HSE06-D3(BJ)//r2SCAN+rVV10 predicts that the reaction [C3H8Si]H* + RuO4 → [C3H8Si]ORuO2(OH)* at a full inhibitor layer of (dimethylamino)trimethylsilane (bound by SiMe3(NMe2) + H* → SiC3H9* + C2H7N; 2.8 per nm²) on amorphous SiO2 with 4.1 OH per nm² (1.45 nm² cell) (remark: not checked against measurements; one patch of a glass that a learned potential made; the slab has a lower form) has a reaction energy from the separated reactants to the adsorbed products of -1.50 eV.